{"compound": "aminated m-HfO2(001) surface with bridging NH2 and bridging OH coverages of 3.8 and 3.8 nm⁻², respectively", "system": "N atom (in C8H25N4Sn; bonded to 2 C and Sn, and to Hf of the surface) of reacted Sn(NMe2)4 (turned into C8H25N4Sn (with H from the slab, on Hf and N)), surface concentration Γ = 0.95 nm⁻²", "method": "r2SCAN ΔSCF on r2SCAN+rVV10 geometries", "remark": "not checked against measurements; the surface is metastable, as it has a lower form; other products may be lower", "core-level N 1s binding-energy shift (relative to N bonded to 2 C and Sn in gaseous Sn(NMe2)4) [eV]": -0.98, "initial-state part of the N 1s shift (relative to N bonded to 2 C and Sn in gaseous Sn(NMe2)4) [eV]": 0.25, "final-state (screening) part of the N 1s shift (relative to N bonded to 2 C and Sn in gaseous Sn(NMe2)4) [eV]": -1.23}
{"compound": "(101)-oriented α-cristobalite SiO2 with a single-silanol surface concentration of 4.9 × 10¹⁴ cm⁻²", "system": "N atom (in Cl2H2NV; bonded to 2 H and V; donating an H bond to O) of the adsorbed product of the step O-VCl3* + NH3 → O-VCl2(NH2)* + HCl (earlier: VCl4 binds at O-H and loses Cl as HCl), surface concentration Γ = 0.61 nm⁻²", "method": "r2SCAN ΔSCF on r2SCAN+rVV10 geometries", "remark": "not checked against measurements; the product may have lower forms", "core-level N 1s binding-energy shift (relative to N bonded to 3 H in gaseous NH3) [eV]": -1.45, "initial-state part of the N 1s shift (relative to N bonded to 3 H in gaseous NH3) [eV]": 1.35, "final-state (screening) part of the N 1s shift (relative to N bonded to 3 H in gaseous NH3) [eV]": -2.80}